Calculated properties

Task: estimate the r2SCAN result for RuMnZrHf (space group P4mm, tetragonal).
Answer: Bader volume averaged over Hf sites 14.8 Å³, Bader volume averaged over Zr sites 14.7 Å³, Bader volume averaged over Mn sites 18.6 Å³ and Bader volume averaged over Ru sites 21.8 Å³

Task: estimate the r2SCAN+U result for Li6Mn2O5F2 (space group P1).
Answer: Bader volume averaged over Li sites 3.0 Å³, Bader volume averaged over Mn sites 8.1 Å³, Bader volume averaged over O sites 15.3 Å³ and Bader volume averaged over F sites 13.8 Å³